Li7TaO6 (R3), +1.2% uniaxial strain along [0001] / AM05 / theoretical bandgap 4.46 eV
wurtzite boron monophosphide, -1.6% uniaxial strain along [11-20] / LDA / theoretical bandgap 0.59 eV; vs expt.: unstrained BP (zinc blende, F-43m): band gap = 2.0 eV